Simulation summary

| Crystal | Symmetry | System | Method | Computed band gap [eV] |
|---|---|---|---|---|
| ScCu2AlO4 | P-3m1, #164 | fixed ScCu2GaO4 cell | HSE06 | 3.3 |